Computed values

At the rev-vdW-DF2 level, B₂H₆ on an otherwise clean Ti(0001) surface (coverage 0.84 per nm², reacted: split into BH2 (on Ti), BH3 (on Ti) and H (on Ti), 3 B-H bonds opened) (remark: the program warned about an electronic state) shows a minimum B-Ti distance between adsorbate B and surface Ti of 2.18 Å.